{"compound": "Zn4SeS3", "space_group": "P-43m", "system": "Cu on Zn's site, an ordered alloy", "method": "r²SCAN with HSE06 band edges", "remark": "this method missed its lab check on levels", "no-phonon line energy for electron trapping by the defect in charge state 0 [eV]": 2.00, "relaxation energy for electron capture in charge state 0 [eV]": 0.20, "average phonon energy for electron capture in charge state 0 [meV]": 30, "lower bound on the Huang–Rhys factor S for electron capture in charge state 0": 6.7, "configuration-coordinate crossing-point barrier for electron capture by the 0 charge state [eV]": 4.08, "emission linewidth at room temperature for electron capture by the 0 charge state [eV]": 0.25}